When Ba2 P1 [Fm-3m, No. 225] is calculated with HSE, the ΔE<sub>f</sub> is -0.9 eV atom⁻¹.

We ran rev-vdW-DF2 on HfTi2S3 [P-62c] (remark: doubtful: it includes the strain energy of another functional's geometry) and found that its ΔE<sub>f</sub> is -1.7 eV atom⁻¹.

When Zn3HgSe4 [Amm2] is calculated with r²SCAN, the ΔE<sub>f</sub> is -0.6 eV atom⁻¹.

We ran WC on Al4 N1 P3 [Amm2, No. 38] and found that its ΔE<sub>f</sub> is -0.6 eV atom⁻¹.

We ran MACE-MPA-0 (machine-learned potential) on Sc4Ag4AlGa3 [Imm2] and found that its ΔE<sub>f</sub> is -0.4 eV atom⁻¹.

When In4 N1 P2 Sb1 [Pmm2, No. 25] is calculated with PET-OMAD-S (machine-learned potential), the ΔE<sub>f</sub> is 0.0 eV atom⁻¹.

We ran GGA-PBEsol on ordered In<sub>0.2</sub>Ga<sub>0.8</sub>As [R3m, No. 160] and found that its ΔE<sub>f</sub> is -0.3 eV atom⁻¹.

When Dy1 Lu1 O4 [Cm, No. 8] is calculated with SevenNet-0 (machine-learned potential) (remark: doubtful: it relaxed to a cell whose proportions differ from the given one's by over 8%), the ΔE<sub>f</sub> is -3.0 eV atom⁻¹.

When Ba1 Ca2 O3 [Immm, No. 71] is calculated with r²SCAN, the ΔE<sub>f</sub> is -3.0 eV atom⁻¹.

We ran GGA-PBEsol on Ba1 O6 Pd1 Sb1 [P312, No. 149] and found that its ΔE<sub>f</sub> is -1.4 eV atom⁻¹.

We ran r2SCAN+D3(BJ)-ATM on Ra2ZnF6 [P-3m1] and found that its ΔE<sub>f</sub> is -3.6 eV atom⁻¹.

We ran DFT-LDA on Ca2 S2 Se2 Sn1 [Pbam, No. 55] and found that its ΔE<sub>f</sub> is -1.5 eV atom⁻¹.

We ran r²SCAN on Au1 Ir4 Pd1 Zn6 [I4/mmm, No. 139] and found that its ΔE<sub>f</sub> is -0.3 eV atom⁻¹.

We ran WC on F6 Hg1 K1 Na1 [P312, No. 149] (remark: doubtful: it includes the strain energy of another functional's geometry) and found that its ΔE<sub>f</sub> is -1.7 eV atom⁻¹.

We ran DFT-LDA on ordered In<sub>1.5</sub>Al<sub>0.5</sub>PN [Cmm2, No. 35] and found that its ΔE<sub>f</sub> is -0.3 eV atom⁻¹.

When Al1 B2 Ga2 N5 [Cm, No. 8] is calculated with MACE-MPA-0 (machine-learned potential), the ΔE<sub>f</sub> is -0.7 eV atom⁻¹.